DFT results

compound  case  functional  remark  result
In-Ga-Zn oxide (amorphous, 4:1:1 metal atomic ratio)  O atom (bonded to 1 In and 2 Ga at 1.88 to 2.13 Å), pristine structure from quench run 2  r²SCAN  such values missed their lab check; a learned potential made the glass  ¹⁷O quadrupolar coupling constant C_Q 5.87 MHz; electric-field-gradient (EFG) asymmetry η 0.23
interstitial H in amorphous In-Ga-Zn oxide (In:Ga:Zn = 2:2:1)  charge +1, as a hydroxyl whose O is bonded to Ga at 2.08 Å, In at 2.23 Å, In at 2.33 Å, with the next O 2.33 Å from H  r²SCAN  a learned potential made the glass; this method's wavenumbers just missed their lab check  O-H stretching mode frequency (harmonic) 3606 cm⁻¹; O–H bond distance 0.973 Å; QTAIM charge of H 0.62 e
In-Ga-Zn oxide (amorphous, 5:1:6 metal atomic ratio)  O atom (neighbours In at 2.02 Å (which has 5 O), In at 2.19 Å (6 O), In at 2.20 Å (7 O); 2.93 Å from the defect) at an O vacancy (charge +2; the missing O was bonded to 1 In and 3 Zn; nearest metals Zn at 1.8 Å, Zn at 2.4 Å, Zn at 2.5 Å, Zn at 2.9 Å and In at 3.2 Å)  r²SCAN with half a core hole  such values missed their lab check; a learned potential made the glass  shift in the O K-edge absorption threshold with respect to the same atom without the defect -0.48 eV; defect-induced shift of the same atom's O K-edge absorption centroid -0.21 eV
amorphous InGaZnO4  O atom (neighbours Ga at 1.92 Å (which has 4 O), Zn at 1.97 Å (4 O), In at 2.13 Å (5 O), Zn at 2.25 Å (5 O); 2.48 Å from the defect) at an O vacancy (charge 0; the missing O was bonded to 3 In and 1 Ga; nearest metals Ga at 1.8 Å, In at 2.0 Å, In at 2.3 Å, In at 2.6 Å and Ga at 3.6 Å)  HSE06 on r²SCAN geometries  such values missed their lab check; a learned potential made the glass; it may ionize in a larger cell  ¹⁷O quadrupolar coupling constant C_Q 2.24 MHz; electric-field-gradient (EFG) asymmetry η 0.58
gas-phase dissociative ionization e⁻ + TiMeCl → TiCl + CH3⁺ + 2 e⁻  -  r²SCAN-D4//ωB97X-D3(BJ)  not checked against measurements  thermodynamic threshold energy at 0 K 12.71 eV
gaseous MoH6  name: molybdenum hexahydride  ωB97M-V without VV10//ωB97X-D3(BJ)  not checked against measurements  mean static electronic polarizability ⟨α⟩ 7.31 Å^3
loss of one H atom from adsorbed HCO to the Ni(111) surface, leaving CO* and H*  -  rev-vdW-DF2  not checked against measurements  reaction energy E$_{rxn}$, non-interacting separate adsorbates -1.26 eV
dissociation of gaseous ZrF$_3$(NH$_2$) into ZrF$_3$ and NH$_2$  -  PBE0-D3(BJ)//ωB97X-D3(BJ)  not checked against measurements  bond dissociation energy at 0 K 4.25 eV
Ga + Mo system (two neutral atoms in free space)  lowest-energy state found, separate α and β spatial orbitals  scalar-relativistic MP2  unlike r2SCAN's  twice the total spin projection (2S_z) at 1.3 Å 1
H-terminated 4H-SiC(0001) (one H per surface Si atom)  reaction Si-H* + SiMe3(NMe2) → Si-SiMe3* + HNMe2 (SiMe3(NMe2) = (dimethylamino)trimethylsilane), 0.98 nm² supercell, gas pressure 10 Pa  transition-state theory on r²SCAN+rVV10  this method missed its lab check on sticking probabilities; on the hexagonally stacked one of this polytype's two terraces  log10 of the net rate per site in s⁻¹ at 150 °C, ignoring competing reactions -33.1; log10 of the net rate per site in s⁻¹ at 250 °C, ignoring competing reactions -27.2; log10 of the net rate per site in s⁻¹ at 350 °C, ignoring competing reactions -23.3; log10 of the net rate per site in s⁻¹ at 450 °C, ignoring competing reactions -20.4
elementary step CH$_3$CH$_2$CH$_2$CH$_3$* + * → CH$_3$CH$_2$CH$_2$CH$_2$* + H* on NbSi$_2$(10$\bar{1}$2) with Si termination  -  r²SCAN+rVV10//rev-vdW-DF2  not checked against measurements  reaction energy E$_{rxn}$, non-interacting separate adsorbates -0.52 eV
the Σ11 (113)[1-10] symmetric tilt grain boundary in diamond-cubic Si  -  r²SCAN  not checked against measurements  ideal work of separation 2.76 J/m²
gaseous TeHPh⁻  doublet, anion of: hydrido(phenyl)tellurium  ωB97X-D3(BJ)  the ion is at best metastable  tellurium–hydrogen distance (centre to ligand) 1.673 Å; tellurium–carbon distance (centre to ligand) 2.476 Å; angle C-Te-H 77 deg
a-WO$_3$ with 4.1 OH/nm² (W native oxide model)  reaction O-H* + MoO2Cl2 → O-MoO2Cl* + HCl at a full inhibitor layer of bis(dimethylamino)dimethylsilane (bound by SiMe2(NMe2)2 + 2 H* → SiC4H13N* + C2H7N; 2.0 per nm²), less one molecule per cell,, 1.46 nm² supercell, gas pressure 10 Pa  transition-state theory on HSE06-D3(BJ)//r²SCAN+rVV10  not checked against measurements; from a constrained structure, not a true saddle; one patch of a glass that a learned potential made; with estimated vibrations  log10 of the net rate per site in s⁻¹ at 250 °C, ignoring competing reactions 4.2; log10 of the net rate per site in s⁻¹ at 400 °C, ignoring competing reactions 4.2; log10 of the net rate per site in s⁻¹ at 550 °C, ignoring competing reactions 4.1
K adatom on a free-standing 1H-MoS$_2$ monolayer containing a single top-layer S vacancy  adatom arriving from the upper side, at its relaxed position, 80-atom periodic layer  HSE06+rVV10 on r²SCAN+rVV10 geometries  -  E$_{HOMO}$ vs. vacuum level on the side with the atom -5.06 eV; LUMO energy relative to the vacuum level on the atom's side -3.85 eV
amorphous In-Ga oxide (In:Ga = 1:1)  O atom (neighbours In at 2.17 Å (which has 5 O), In at 2.17 Å (5 O), In at 2.19 Å (6 O), In at 2.31 Å (6 O)), defect-free, quenched sample 4, 1 eV broadening, energy scale calibrated to ZnO's measured peak  LAK with a full core hole on r²SCAN geometries  such values missed their lab check; a learned potential made the glass  oxygen K-edge XAS onset (0.25 Mb cross-section threshold) 531.46 eV; O K-edge absorption centroid position in the 528–548 eV window 538.23 eV; O K-edge NEXAFS peak position (1st of 2) 532.8 eV; O K-edge photoabsorption peak location (no. 2 of 2) 539.7 eV